Calculated properties

Within PBEsol, a (100)-oriented surface of InGa2AsSb2 [I-4m2] (thickness t = 8.3 Å) is found to have a specific surface energy of 0.42 J/m². A (001)-oriented surface of orthorhombic PtSi [Pnma] (thickness t = 5.9 Å) was studied in PET-OMat-S (machine-learned potential), where its specific surface energy equals 1.24 J/m². A (0001)-oriented surface of CdSc3 [P6_3/mmc] (thickness t = 13.0 Å) was studied in WC (remark: doubtful: it includes the strain energy of another functional's geometry), where its specific surface energy equals 1.30 J/m². Within PBEsol, a (110)-oriented surface of ScYN2 [P4/mmm] (thickness t = 4.7 Å) is found to have a specific surface energy of 1.04 J/m². Within LDA, the (100) surface of MnP [Pnma] (5.1 Å film) (remark: doubtful: it includes the strain energy of another functional's geometry) is found to have a specific surface energy of 3.04 J/m². Within LDA, a (0001)-oriented surface of Pt2Si3 [P6_3/mmc] (thickness t = 12.1 Å) (remark: doubtful: it includes the strain energy of another functional's geometry) is found to have a specific surface energy of 1.36 J/m². Within PBEsol, a (010)-oriented surface of ZnMgO2 [Cmmm] (thickness t = 3.9 Å) (remark: doubtful: it includes the strain energy of another functional's geometry) is found to have a specific surface energy of 3.36 J/m². The (100) surface of monoclinic GaAlO3 [C2/m] (11.7 Å film) was studied in SevenNet-0 (machine-learned potential), where its specific surface energy equals 0.60 J/m². A (11-20)-oriented surface of PdFe [R-3m] (thickness t = 8.1 Å) was studied in PBE, where its specific surface energy equals 1.65 J/m². A (11-20)-oriented surface of GaInPAs [R3m] (thickness t = 4.0 Å) was studied in LDA, where its specific surface energy equals 0.57 J/m². A (010)-oriented surface of ZrHfO4 [Pc] (thickness t = 5.2 Å) was studied in PBE (remark: doubtful: it includes the strain energy of another functional's geometry), where its specific surface energy equals 1.06 J/m². A (111)-oriented surface of fluorite-type Sn2Pt (thickness t = 15.1 Å) was studied in LDA, where its specific surface energy equals 0.71 J/m².